CsUAuTe3 in Cmcm, +1.2% biaxial strain in the (010) plane by DFT-LDA → DOS within ~0.4 eV of E_F 1.172 states/eV per atom, spin polarization near E_F 98.67 %, maximum atom-resolved spin moment 2.004 μB, strain energy per atom 1.973 meV per atom, direction-averaged in-plane stress σ_ip (positive for tension) 0.702 GPa
RuZn2Zr3 in P4/mmm, No. 123 by r2SCAN+SOC (remark: doubtful: the average over energy may be far from the value at the Fermi level itself, and can even change the other way) → DOS within ~0.4 eV of E_F 0.477 states/eV per atom
Ir7Pb6Y4 in Im-3m, No. 229 by HSE06 hybrid DFT → DOS within ~0.4 eV of E_F 0.295 states/eV per atom
Co3Nb2Si in P63/mmc, No. 194 by SOGGA → DOS within ~0.4 eV of E_F 1.108 states/eV per atom
Cr4Al11 in P-1, +2.4% uniaxial strain along [100] by r2SCAN meta-GGA → DOS within ~0.4 eV of E_F 0.370 states/eV per atom, spin polarization near E_F -47.92 %, maximum atom-resolved spin moment 2.120 μB
AlNb2Ru4Ti in R-3m, No. 166, R-3m chemical order, 100% hetero-pairs by r2SCAN meta-GGA → DOS within ~0.4 eV of E_F 0.523 states/eV per atom
TiAl2 in I41/amd, at 5 GPa by DFT (PBEsol) → DOS within ~0.4 eV of E_F 0.431 states/eV per atom
OSb3Te3 in P63/m, No. 176 by r2SCAN meta-GGA (remark: doubtful) → DOS within ~0.4 eV of E_F 0.304 states/eV per atom
C7Ta6Zr in C2/m, No. 12, biaxial ε_∥ = +2%, (001) plane by WC → DOS within ~0.4 eV of E_F 0.309 states/eV per atom
Mn3N2Sc8Sn in Amm2, No. 38, in the Sc8SnGe3N2 lattice by DFT (PBEsol) → DOS within ~0.4 eV of E_F 1.039 states/eV per atom, spin polarization near E_F -30.22 %, maximum atom-resolved spin moment 3.427 μB
V3Cr4 in R-3, +1% uniaxial strain along [0001] by r2SCAN meta-GGA → DOS within ~0.4 eV of E_F 0.868 states/eV per atom, strain energy per atom 0.433 meV per atom, uniaxial stress σ (positive in tension) 1.004 GPa
CrMo3V8 in C2/m, No. 12, +1.5% biaxial strain parallel to (100), zero out-of-plane strain by HSE06 hybrid DFT → DOS within ~0.4 eV of E_F 0.876 states/eV per atom, strain energy per atom 9.651 meV per atom, direction-averaged in-plane stress σ_ip (positive for tension) 7.383 GPa
Fe7W6 in R-3m, No. 166 by r2SCAN meta-GGA → DOS within ~0.4 eV of E_F 0.844 states/eV per atom, spin polarization near E_F -2.14 %, maximum atom-resolved spin moment 2.686 μB
RhSn2 in Cmce, No. 64, +2% [100] uniaxial strain, lateral dimensions fixed by OFR2 (remark: doubtful: the average over energy may be far from the value at the Fermi level itself, and can even change the other way) → DOS within ~0.4 eV of E_F 0.385 states/eV per atom
In2Ni5 in Cccm, No. 66 by DFT-LDA → DOS within ~0.4 eV of E_F 1.015 states/eV per atom
AuC4Nb8Sn3 in Imm2, No. 44, under 6 GPa pressure by r2SCAN+SOC → DOS within ~0.4 eV of E_F 0.473 states/eV per atom